Computed values

Q: What does r2SCAN+D3(BJ) give for SeICl (P1)?
A: The a-axis lattice constant is 5.656 Å, the length of lattice vector c is 6.511 Å, the ρ is 3.653 g/cm^3 and the mean nearest-neighbour (NN) spacing is 2.462 Å.

Q: What does PET-OMat-S (machine-learned potential) give for TiBiTe₂ (P6̄m2)?
A: The single-crystal elastic constant C44 is 18.87 GPa and the VRH Poisson's ratio is 0.280.

Q: What does HSEsol give for HfCu₃Se₂S₂ (Cmm2) (remark: doubtful: it relaxed to a cell whose proportions differ from the given one's by over 8%)?
A: The mean density of states in a window of roughly ±0.4 eV centred on E_F is 0.395 states/eV per atom and the ΔE_mix vs. P4̄3m HfCu₃S₄ and P4̄3m HfCu₃Se₄ is -17.08 meV atom⁻¹.

Task: estimate the MACE-MPA-0 (machine-learned potential) result for La6As3P (Cm).
Answer: S-wave velocity of the polycrystalline material 1.649 km/s and Debye temperature from elastic constants 170.6 K

Q: What does RS-DDH give for LuNbO₄ (C2/c) (on the lattice of BiNbO4)?
A: The theoretical direct gap E_g,dir is 5.713 eV.

Task: estimate the PBEsol result for Sr₃PbS₄ (Pmmm).
Answer: ε_s 27

Task: estimate the PBEsol result for CuHg2AlSe3S (Cm).
Answer: K_0 63 GPa

Task: estimate the PBEsol result for Cd₃ZnS₄ (P4̄3m).
Answer: V/N 23 Å³ per atom

Task: estimate the OFR2 result for NbTiSi (I4/mmm).
Answer: theoretical electronic band gap 0.0 eV

Task: estimate the r2SCAN result for Cd₃ZnSe₃Te (Cm) (-1.5% uniaxial strain along [100]) (remark: without LO-TO splitting).
Answer: highest optical phonon frequency at Γ 197 cm-1

Task: estimate the r2SCAN result for Al₅PAs₃Sb (R3m) (remark: without LO-TO splitting).
Answer: highest optical phonon frequency at Γ 436 cm-1

Task: estimate the PBEsol result for IrCu (R3̄m).
Answer: minimum optical phonon frequency ω_min at the Γ point (imaginary modes negative) 133.5 cm-1